Task: estimate the r2SCAN result for monoclinic Y2Cr4Zn3C3 (C2/c).
Answer: DOS at the Fermi level 0.38 per eV per atom

Task: estimate the r2SCAN result for orthorhombic Ca3Pt2Zn (Pnma).
Answer: DOS at the Fermi level 0.38 per eV per atom

Task: estimate the r2SCAN+rVV10 result for orthorhombic Na2PdBr5 (Cmcm).
Answer: DOS at the Fermi level 0.084 per eV per atom

Task: estimate the r2SCAN result for tetragonal Y8Sn5P (I-4).
Answer: DOS at the Fermi level 0.62 per eV per atom

Task: estimate the r2SCAN result for monoclinic Ta4W3Mo4 (C2/m).
Answer: DOS at the Fermi level 0.44 per eV per atom

Q: What does r2SCAN give for triclinic Pd13S2 (P-1)?
A: The DOS at the Fermi level is 0.57 per eV per atom.

Q: What does r2SCAN give for LaIrGa5 (P4/mmm)?
A: The DOS at the Fermi level is 0.30 per eV per atom.

Q: What does r2SCAN give for monoclinic La3Rh2Cu4 (C2/m)?
A: The DOS at the Fermi level is 0.46 per eV per atom.

Task: estimate the r2SCAN result for cubic HfTaCr4 (F-43m).
Answer: DOS at the Fermi level 0.52 per eV per atom

Q: What does r2SCAN give for tetragonal PtAlCrO6 (P42nm)?
A: The DOS at the Fermi level is 0.089 per eV per atom.

Q: What does r2SCAN give for Nb2CP (P63/mmc)?
A: The DOS at the Fermi level is 0.33 per eV per atom.

Q: What does r2SCAN give for CaMnRh (P4/nmm)?
A: The DOS at the Fermi level is 0.36 per eV per atom.

Task: estimate the r2SCAN result for tetragonal La5Mg4Ag (P4/mmm).
Answer: DOS at the Fermi level 0.80 per eV per atom

Task: estimate the r2SCAN result for tetragonal In8Ga3Sn4 (P-4m2).
Answer: DOS at the Fermi level 0.42 per eV per atom

Q: What does r2SCAN give for orthorhombic TiV2As3 (Pmc21)?
A: The DOS at the Fermi level is 0.26 per eV per atom.

Q: What does r2SCAN give for orthorhombic NiRh6Ga5 (Immm)?
A: The DOS at the Fermi level is 0.26 per eV per atom.